Calculated properties

When trigonal In12SnSi11Se36 (P3m1) is calculated with HSE06+D3, the volume is 23.8 A^3/atom.
When hexagonal Zr5Ge4 (P63/mcm) is calculated with LDA, the total magnetic moment per atom is 0.00 μB/atom.
We ran HSE06 on Li2Mg2Hf3N6 (R-3m) and found that its calculated smallest direct gap is 3.23 eV and its calculated band gap including spin-orbit coupling is 2.30 eV.
When a neutral Si vacancy in GeSi7C8 (P3m1) (Si-rich) is calculated with r2SCAN, the defect formation enthalpy ΔHf is 7.58 eV.